DFT results

Q: What does PBEsol ΔSCF on r2SCAN+rVV10 geometries give for a C atom (in C11H10Co2O5; bonded to O and Co; one of 4 alike) of the adsorbed product of the step CCTBA → CO* + C11H10Co2O5* (CCTBA dissociates at its Co-C bond) on HfO2(-111) (monoclinic, clean surface) (adsorption density 0.76 nm⁻²) (remark: not checked against measurements; the product may have lower forms; less sure, as electrons probably drifted into a level that the hole pulls down)?
A: The core-level C 1s binding-energy shift (relative to C bonded to O and Co in gaseous CCTBA, a mean over 6 such atoms) is -0.64 eV.